Simulation summary

Al1 Ga3 N2 P2 (Pm) by DFT-HSE06 -> energy of mixing from Ga3AlP4 and Ga3AlN4 in the Pm structure 184.9 meV/atom